Computed values

Within DFT-PBEsol, the (110) surface of TiPd2Zn3 (space group No. 99) (t_film = 9.0 Å) is found to have a specific surface energy of 1.33 J m-2. Al at the Sn position (Al_{Sn}) in a sheet of SnAt2 (substituted fraction x = 1/12) was studied in DFT-PBEsol, where its E_vac − E_CBM equals 4.00 eV. Within DFT-r2SCAN, the (11-20) surface of RbLaS2 (space group No. 166) (t_film = 4.3 Å) is found to have a specific surface energy of 0.54 J m-2. Within DFT (LDA), CuAuAg7 (space group No. 149) (remark: doubtful: it includes the strain energy of another functional's geometry) is found to have an Au2Ag7–Cu2Ag7 mixing energy (P-31m endmembers as reference) of -7.111 meV/atom. The (100) surface of Pt4In (space group No. 87) (t_film = 6.3 Å) was studied in DFT-HSE06, where its vacuum work function equals 4.93 eV. Within rev-vdW-DF2, a nanosheet of HfTaSe (space group No. 129) (1 ML) (remark: doubtful) is found to have an average DOS within approximately ±0.2 eV of the Fermi level of 0.664 states/eV per atom. Within DFT-HSE06, O substituting for N in Ca2BeN2 (space group I4/mmm) (1 in 10) (remark: doubtful: it includes the strain energy of another functional's geometry) is found to have a substitution energy of -2.28 eV. Experiment gives bulk GaF3 (R-3c) a band gap of 9.8 eV. Within DFT-HSE06, the (10-10) surface of rhombohedral GaF3 (t_film = 4.3 Å) (remark: doubtful: the cells may differ in a second way, such as a distortion that only some of them made, so their differences needn't come from the stated change) is found to have a calculated direct band gap of 7.152 eV. Cr4AuGaC2 (space group No. 187) was studied in PBEsol+DMFT, where its largest persistent d-electron local moment in the paramagnet equals 0.573 μ_B and its highest instantaneous on-site magnetic moment of the d electrons equals 2.028 μ_B. Within r2SCAN+D3(BJ), the (0001) surface of Li2ZnSi (space group No. 194) (t_film = 16.3 Å) (remark: doubtful: it includes the strain energy of another functional's geometry) is found to have a specific surface energy of 0.60 J m-2. Ta5Ni8 (space group R-3m) was studied in MACE-MPA-0 (machine-learned potential), where its lowest Γ-point phonon frequency excluding acoustic modes (imaginary reported as negative) equals 67.00 cm⁻¹. P at the Se position (P_{Se}) in a sheet of ZrSn2Se6 (substituted fraction x = 1/24) was studied in DFT-HSE06, where its vacuum work function equals 5.96 eV.